DFT results

When the Ag_{Zn}-Li_{Zn} associate in wurtzite ZnO (charge 0, spin 1, about Cs symmetry, nucleus: Zn with 4 O at 1.92 to 2.01 Å, 3.34 Å from the atom with the most spin, mean of 2 alike) is calculated with DD-PBE0 on HSE06 geometries (remark: the sign means little, as η is near 1), the ⁶⁷Zn quadrupolar coupling constant C_Q is -13.2 MHz.

We ran PBEsol on HSE06 geometries on Tc on Ga's site in InGaZnO4 in P2/m (Ga and Zn ordered in rows, charge +1, spin 3/2, about Cs symmetry, nucleus: Zn with 4 O at 1.96 to 2.02 Å, 3.41 Å from the atom with the most spin, mean of 2 alike) and found that its ⁶⁷Zn quadrupolar coupling constant C_Q is 11.4 MHz and its local spin population from Voronoi analysis is 0.010 electrons.